First-principles data

r2SCAN+rVV10 shifted to the HSE06 gap predicts that C₁₂H₈AgF₆N₆P (P1̄) has a n(589 nm) of 1.47. r2SCAN+rVV10 predicts that Pd₃PtIn₂Te₆ (P3̄m1) has a V_zz(Pt) of 6.93 ×10²¹ V/m² and a Pt-site field-gradient asymmetry parameter of 0.00. r2SCAN+rVV10 with HSE06 band edges gives Ir(001)/AlF₃(101̄0) an electron barrier height of 4.60 eV. r2SCAN+SOC predicts that Cr₅Mn (C2/m) has a m_L(Mn) with the spin axis along [1 0 0.47] of 0.007 Bohr magnetons and a Mn orbital moment for magnetization along the b axis of 0.007 Bohr magnetons. DFT-r2SCAN predicts that the 193Ir Mössbauer resonance in Th₃Ir₂Ge₄ (C2/m) has a quadrupolar splitting for Ir of 5.25 mm/s, a V_zz(Ir) of 33.4 ×10²¹ V/m² and an Ir-site field-gradient asymmetry parameter of 0.34. DFT-r2SCAN predicts that V₂Te₃ (P1̄) has an elastic tensor component C24 of -1.5 GPa, an elastic tensor component C34 of 0.6 GPa and an elastic tensor component C36 of -0.8 GPa. r2SCAN+SOC predicts that Mg₂Sc₃CrS₈ (R3̄m) has an orbital moment of Cr for c-axis magnetisation of -0.018 Bohr magnetons and an orbital magnetic moment of chromium with spins along the a axis of -0.018 Bohr magnetons. DFT-r2SCAN predicts that MoRh2Ir (Cmcm) has a V_zz(Ir) of -3.95 ×10²¹ V/m², an Ir-site field-gradient asymmetry parameter of 0.43, a magnitude of the Ir quadrupole coupling constant of 78.0 MHz and a highest pure quadrupole resonance frequency of iridium of 40.2 MHz. DFT-r2SCAN gives CrIr3 (P63/mmc) a magnetic transition temperature (MFA) of 352 K, a Curie–Weiss temperature of 352 K and a width of the magnon spectrum of 155 meV. r2SCAN+rVV10 predicts that the 197Au Mössbauer resonance in Rb₆Au₂I₃Cl (C2/m) has a quadrupolar splitting for Au of -0.25 mm/s, a V_zz(Au) of -2.38 ×10²¹ V/m² and an Au-site field-gradient asymmetry parameter of 0.05. r2SCAN+SOC gives holes in BaSr₃Si₂ (Pmc2₁) (remark: The undoped crystal's own electrons and holes change the coefficient by 10 μV/K or more up to 10¹⁹ per cm³ at 600 K and up to 10²⁰ at 900 K, and the second set's often at heavier doping and lower temperature too. Those values, of which some even have their sign reversed, hang on the gap, and on giving electrons and holes the same relaxation time. r2SCAN usually makes a gap too narrow. HSE06 gives these bands a gap of 0.56 eV) a maximum S²σ/τ at 900 K of 18 ×10¹⁰ W/(m K² s). r2SCAN+U predicts that AuV₂O₆ (P1̄) has a V_zz(Au) of 8.17 ×10²¹ V/m², an Au-site field-gradient asymmetry parameter of 0.59, a magnitude of the Au quadrupole coupling constant of 108 MHz and a highest pure quadrupole resonance frequency of gold of 57.0 MHz.